We ran ωB97M-V/SMD//B3LYP-D4 on Si-H bond oxidation of SiF₃-H by H₂O₂/HF in water (extra explicit H2O: 3, etchant: 1 M and preassociated, oxidation: multistep) (remark: this method missed its lab check) and found that its Gibbs energy barrier at 25 °C (largest rise from the reactants or any minimum reached first) is 80.2 kJ/mol and its log10 of the Eyring rate per bond in s⁻¹ (25 °C, 1 mol/L of preassociated etchant) is -1.3.

We ran DLPNO-CCSD(T)/CBS//B3LYP-D4 plus ωB97M-V/SMD solvation on SiF₃–OSi(OH)₃ + H₃O⁺(aq) (Si–O acid hydrolysis, SiO₂ cluster model) (1 extra explicit H2O, 1 M etchant, associative mechanism) (remark: this method missed its lab check; a lower path may exist; with so few waters the barrier may be far off) and found that its Gibbs energy barrier at 25 °C (largest rise from the reactants or any minimum reached first) is 111.2 kJ/mol and its log10 of the Eyring rate per bond in s⁻¹ (25 °C, 1 mol/L of etchant) is -6.7.

When the aqueous Zn–Te oxidation reaction between H₂O₂ and the Zn(OH)(H₂O)₂–TeH molecular cluster model of ZnTe (3 more waters included explicitly, 1 mol dm⁻³ etchant, oxidation proceeds stepwise) is calculated with PBE0-D3(BJ)/SMD//B3LYP-D4 (remark: this method missed its lab check; the metal has fewer neighbors than in many solids, so may react far more easily than its film; the metal may hold too few waters; ωB97M-V's barriers on metals are below measured ones), the Gibbs energy barrier at 25 °C (largest rise from the reactants or any minimum reached first) is 85.9 kJ/mol and the log10 of the Eyring rate per bond in s⁻¹ (25 °C, 1 mol/L of etchant) is -2.3.

We ran PBE0-D3(BJ)/SMD//B3LYP-D4 on H₃PO₄-mediated hydrolytic cleavage of the Si–Si bond of the silicon model cluster SiF₃-SiH₃ in water (with 3 extra explicit water molecules and 1 M etchant, via an associative route) (remark: this method missed its lab check) and found that its Gibbs energy barrier at 25 °C (largest rise from the reactants or any minimum reached first) is 114.8 kJ/mol and its log10 of the Eyring rate per bond in s⁻¹ (25 °C, 1 mol/L of etchant) is -7.3.

When the aqueous Cd–Se oxidation reaction between H₂O₂ and the Cd(OH)(H₂O)₂–SeH molecular cluster model of CdSe (3 further explicit waters, etchant at 1 mol/L, a second alternative to the lowest path found, multistep oxidation) is calculated with LC-ωPBE-D3(BJ)/SMD//B3LYP-D4 (remark: this method missed its lab check; the vibrations don't confirm a saddle; the metal has fewer neighbors than in many solids, so may react far more easily than its film; the metal may hold too few waters; ωB97M-V's barriers on metals are below measured ones), the Gibbs energy barrier at 25 °C (largest rise from the reactants or any minimum reached first) is 144.8 kJ/mol.

When the aqueous oxidation of the Si-C bond of Si(OH)2F-CH2SiH3 (a cluster model of SiC or SiCO) by H2O2 (3 further explicit waters, etchant at 1 mol/L, multistep oxidation) is calculated with ωB97M-V/C-PCM//B3LYP-D4 (remark: this method missed its lab check; probably too high, as this functional overestimates saddles with a long O-O bond), the Gibbs energy barrier at 25 °C (largest rise from the reactants or any minimum reached first) is 144.1 kJ/mol and the log10 of the Eyring rate per bond in s⁻¹ (25 °C, 1 mol/L of etchant) is -12.5.

We ran ωB97M-V/C-PCM//B3LYP-D4 on Si–Si bond scission in Si(SiH₃)₃-SiH₃ (Si cluster model) by aqueous F⁻ in the presence of NH₄⁺ (3 extra explicit H2O, [preassociated etchant] = 1 M, direct route, no adduct) (remark: this method missed its lab check) and found that its Gibbs energy barrier at 25 °C (largest rise from the reactants or any minimum reached first) is 135.1 kJ/mol and its log10 of the Eyring rate per bond in s⁻¹ (25 °C, 1 mol/L of preassociated etchant) is -10.9.

We ran r²SCAN-D4/SMD//B3LYP-D4 on Sc–O bond cleavage by H₃PO₄ in the scandium silicate cluster model Sc(OH)₂(H₂O)-OSi(OH)₃ in aqueous solution (3 additional explicit water molecules, 1 M etchant, alternative to the lowest pathway found, incoming group binds to the metal first) (remark: this method missed its lab check; the metal has fewer neighbors than in many solids, so may react far more easily than its film; the metal may hold too few waters; ωB97M-V's barriers on metals are below measured ones; forms with a further bridge, which can be much lower, were left out) and found that its Gibbs energy barrier at 25 °C (largest rise from the reactants or any minimum reached first) is 61.1 kJ/mol.

When aqueous-phase scission of the silicon–germanium bond in Si(OH)₃-Ge(GeH₃)₃ (a molecular model for SiGe) by the HF₂⁻ ion (with 3 extra explicit water molecules and 1 M etchant, via an associative route) is calculated with ωB97M-V/SMD//B3LYP-D4 (remark: this method missed its lab check; ωB97M-V's barriers for Ge and SiGe are far above those from measured etch rates), the Gibbs energy barrier at 25 °C (largest rise from the reactants or any minimum reached first) is 50.7 kJ/mol, the log10 of the Eyring rate per bond in s⁻¹ (25 °C, 1 mol/L of etchant) is 3.9 and the log10 of the second-order Eyring rate constant per bond in L mol⁻¹ s⁻¹ (25 °C, dilute limit) is 3.9.

We ran LC-ωPBE-D3(BJ)/SMD//B3LYP-D4 on the breaking of the silicon-silicon bond in Si(SiH₃)(OH)₂-SiH₃ (a molecular model of silicon) by the F⁻ ion in water (1 M etchant, no further explicit water, associative path) (remark: this method missed its lab check; with so few waters the barrier may be far off) and found that its Gibbs energy barrier at 25 °C (largest rise from the reactants or any minimum reached first) is 21.8 kJ/mol and its log10 of the Eyring rate per bond in s⁻¹ (25 °C, 1 mol/L of etchant) is 9.0.

When aqueous-phase scission of the aluminum–oxygen bond in AlCl₂(H₂O)-OAl(OH)₂(H₂O) (a molecular model for Al₂O₃) by H₃PO₄ (microsolvated by 3 extra waters, 1 mol/L etchant, metal binds the entering ligand first) is calculated with ωB97M-V/C-PCM//B3LYP-D4 (remark: this method missed its lab check; the metal has fewer neighbors than in many solids, so may react far more easily than its film; the metal may hold too few waters; ωB97M-V's barriers on metals are below measured ones; forms with a further bridge, which can be much lower, were left out), the Gibbs energy barrier at 25 °C (largest rise from the reactants or any minimum reached first) is 47.3 kJ/mol and the log10 of the Eyring rate per bond in s⁻¹ (25 °C, 1 mol/L of etchant) is 4.5.

When In(OH)₂(H₂O)–OIn(OH)₂(H₂O) + H₃O⁺(aq) (In–O acid hydrolysis, In₂O₃ cluster model) (3 more waters included explicitly, 1 mol dm⁻³ etchant, proceeds by hydrolysis) is calculated with r²SCAN-D4/SMD//B3LYP-D4 (remark: this method missed its lab check; the metal has fewer neighbors than in many solids, so may react far more easily than its film; the metal may hold too few waters; ωB97M-V's barriers on metals are below measured ones; forms with a further bridge, which can be much lower, were left out), the Gibbs energy barrier at 25 °C (largest rise from the reactants or any minimum reached first) is 43.2 kJ/mol and the log10 of the Eyring rate per bond in s⁻¹ (25 °C, 1 mol/L of etchant) is 5.2.

We ran ωB97M-V/C-PCM//B3LYP-D4 on the aqueous cleavage of the Si-N bond of SiF3-N(CH3)SiH3 (a cluster model of SiCN) by water (helped by H3PO4) (3 further explicit waters, etchant at 1 mol/L, an alternative to the lowest path found, associative path) (remark: this method missed its lab check; rough, as a constrained structure stands in for a saddle; ωB97M-V's Si-N barriers are far below those from measured etch rates) and found that its Gibbs energy barrier at 25 °C (largest rise from the reactants or any minimum reached first) is 54.4 kJ/mol.

When the attack of HF(aq) that breaks the Si–N bond of Si(NH₂)₂(OH)-NHSiH₃ (a cluster representing silicon nitride) (explicit solvation by 4 further H2O, 1 mol dm⁻³ etchant, associative mechanism as an alternative to the lowest route found) is calculated with ωB97M-V/C-PCM//B3LYP-D4 (remark: this method missed its lab check; ωB97M-V's Si-N barriers are far below those from measured etch rates), the Gibbs energy barrier at 25 °C (largest rise from the reactants or any minimum reached first) is 63.4 kJ/mol.

When the aqueous oxidation of the Si-H bond of Si(CH3)3-H (a cluster model of hydrogen-rich SiC or SiCO) by H2O2 (3 extra explicit waters, c(etchant) = 1 mol/L, oxidation in one step) is calculated with ωB97M-V/C-PCM//B3LYP-D4 (remark: this method missed its lab check; B3LYP-D4 and ωB97M-V disagree, so the saddle may be misplaced; probably too high, as this functional overestimates saddles with a long O-O bond), the Gibbs energy barrier at 25 °C (largest rise from the reactants or any minimum reached first) is 169.1 kJ/mol and the log10 of the Eyring rate per bond in s⁻¹ (25 °C, 1 mol/L of etchant) is -16.8.

When the aqueous cleavage of the Hf-O bond of Hf(OH)3-OHf(OH)3 (a cluster model of HfO2) by HF2⁻ (6 further explicit waters, etchant at 1 mol/L, a path on which the metal first binds the new group) is calculated with ωB97M-V/SMD//B3LYP-D4 (remark: this method missed its lab check; the metal has fewer neighbors than in many solids, so may react far more easily than its film; the metal may hold too few waters; ωB97M-V's barriers on metals are below measured ones; forms with a further bridge, which can be much lower, were left out), the Gibbs energy barrier at 25 °C (largest rise from the reactants or any minimum reached first) is 55.8 kJ/mol and the log10 of the Eyring rate per bond in s⁻¹ (25 °C, 1 mol/L of etchant) is 3.0.